Calculated properties

When Ca₂RhAg in Fm-3m is calculated with r²SCAN, the mean Bader basin volume V_Bader of Ca is 13.7 Å³, the mean Bader basin volume V_Bader of Rh is 32.3 Å³ and the mean Bader basin volume V_Bader of Ag is 28.1 Å³.